- C (space group Fd-3m), (110) surface, 13.8 Å film, hydrogen-capped: DFT (LDA) electron affinity 1.13 eV
- AuZnGe<sub>2</sub> (100) surface (space group Pmn2<sub>1</sub>), film thickness 8.0 Å: DFT-PBE surface energy 0.34 J/m²
- CoF2 (space group P42/mnm), Fe substituting for Co, under -1.6% of biaxial strain in the (001) plane, 1 in 8: DFT-PBEsol net spin moment of the cell 25 μB, largest spin moment on one atom 3.497 μB
- GaIn<sub>11</sub>La<sub>2</sub>Li<sub>2</sub> (space group Fmm2): DFT-r2SCAN energy of formation -0.36 eV per atom
- Ni<sub>7</sub>PdGe<sub>4</sub>Si<sub>4</sub> (space group Pm): DFT-r2SCAN lattice constant a 5.309 Å, lattice constant b 6.781 Å, lattice constant c 5.770 Å
- Ge4S2SeTe (space group Pm): rev-vdW-DF2 shear modulus (Hill average) 19.49 GPa, Young's modulus (Hill average) 47.92 GPa, Poisson's ratio (Hill average) 0.229
- MnP-type zirconium monotelluride (100) surface, film thickness 7.4 Å: DFT-PBE density of states within about 0.2 eV of the Fermi level 0.675 states/eV per atom
- TaHfC<sub>2</sub> (space group R-3m): DFT-PBEsol volume 11.5 Å³ per atom